Computed values

| crystal | space group | case | functional | remark | highest optical phonon frequency at Γ [cm^-1] |
|---|---|---|---|---|---|
| beta-barium fluorozirconate | - | +1.5% biaxial strain in the (001) plane | DFT-HSE06 | without LO-TO splitting | 556 |
| LiHfIrSn | F-43m | - | PET-OMat-S (machine-learned potential) | without LO-TO splitting | 366 |
| AgAlS2 | P63/mmc | - | r2SCAN+D4 | without LO-TO splitting | 501 |
| AlZn3 | I4/mmm, #139 | - | DFT (LDA) | without LO-TO splitting | 247 |
| Ga2In3P4As | Imm2, #44 | - | DFT-PBEsol | without LO-TO splitting | 344 |
| HfSn2O4 | P4_2/mbc, #135 | - | DFT-PBEsol | without LO-TO splitting | 645 |
| Zn2LiNi2Ca | P-3m1, #164 | - | DFT-r2SCAN | without LO-TO splitting | 384 |
| Bi2In3 | P-3m1, #164 | - | DFT-HSE06 | without LO-TO splitting | 106 |
| ordered Pd5Zn0.5Cd0.5 | C2/m, #12 | - | DFT-PBEsol | without LO-TO splitting | 227 |
| ordered CdS0.75Se0.25 | I4/mmm, #139 | -1% uniaxial strain along [100] | MACE-MPA-0 (machine-learned potential) | without LO-TO splitting | 231 |
| PtY2Si | Amm2, #38 | - | PET-OMAD-S (machine-learned potential) | without LO-TO splitting | 297 |
| IrCuK2H6 | P-3m1, #164 | +0.5% biaxial strain in the (0001) plane | MACE-MPA-0+D3(BJ) (machine-learned potential) | without LO-TO splitting | 1898 |
| Al2Ga2As3Sb | R3m, #160 | - | PET-OMAD-S (machine-learned potential) | without LO-TO splitting | 354 |
| Ba2SeH2 | P-3m1 | - | DFT (LDA) | without LO-TO splitting | 763 |
| HfHgF6 | R-3, #148 | - | DFT-HSE06 | without LO-TO splitting | 644 |
| ordered GeSe0.5Te0.5 | R3m, #160 | -1.5% uniaxial strain along [1-100] | DFT (LDA) | without LO-TO splitting | 215 |
| SrSb2SnO6 | R3 | - | DFT-r2SCAN | doubtful; without LO-TO splitting | 712 |
| ZrPt6Si4 | P-6m2 | - | DFT-r2SCAN | without LO-TO splitting | 449 |
| ZrAg3LiSe4 | P-43m, #215 | - | DFT-PBEsol | without LO-TO splitting | 262 |
| Zr4N | Cmmm, #65 | - | MACE-MPA-0 (machine-learned potential) | without LO-TO splitting | 444 |
| Ga2AuLa3 | P4/mmm, #123 | -1.5% biaxial strain in the (001) plane | DFT-r2SCAN | without LO-TO splitting | 138 |
| InPt2Y2 | Immm, #71 | - | PET-OMat-S (machine-learned potential) | without LO-TO splitting | 177 |
| BiSnIn2Cu | P3m1, #156 | - | DFT-PBEsol | without LO-TO splitting | 168 |
| Ga4InP3As2 | I-4m2, #119 | - | DFT-HSE06 | without LO-TO splitting | 372 |